Simulation summary

La₃Ni₂Ge₄(100) slab (C2/m), terminated by half a plane of La, with Ge and Ni beneath by r2SCAN → perpendicular relaxation of the outermost lanthanum atoms away from the slab's central plane -0.18 Å
ScNi(111) slab (Pm3̄m), terminated by half a plane of Ni, with Sc beneath by r2SCAN → perpendicular relaxation of the outermost nickel atoms away from the slab's central plane -0.49 Å